Computed values

Within r2SCAN+D3(BJ), WPtMo2S8 in P-6m2 is found to have a density of states within about 0.4 eV of the Fermi level of 0.216 states/eV per atom.
SbS2 in C2/m ((001) in-plane biaxial strain of -0.5%) was studied in rVV10, where its lowest optical phonon at the zone centre (negative if imaginary) equals 42.19 cm⁻¹.
Within MACE-MPA-0 (machine-learned potential), NiAlCu2 in I-4m2 (remark: without LO-TO splitting) is found to have a highest zone-center phonon frequency of 292 cm⁻¹.
Within SevenNet-l3i5 (machine-learned potential), CaLa2ZrO6 in R3 is found to have a formation energy of -3.3 eV per atom.